Calculated properties

PBEsol+DMFT run on KVF2Cl2 in P4/mmm finished: theoretical band gap E_g = 1.52 eV
DSH run on monoclinic C8H4As2 in P21/c finished: theoretical band gap E_g = 3.01 eV
MVS run on hexagonal SnZnS2 in P63mc finished: theoretical band gap E_g = 1.19 eV
HSE run on orthorhombic ordered ZnS0.125Se0.25Te0.625 in Pmm2 finished: theoretical band gap E_g = 1.69 eV